DFT results

According to HSE06@PBE, Cs2PbCdBr6 (Pmm2) has a computed band gap Eg of 1.1 eV.
At the PET-OMat-S (machine-learned potential) level, Mg10LiPb (P-62m) shows a lowest optical-branch frequency at the BZ center (negative for an imaginary mode) of 57.45 cm⁻¹.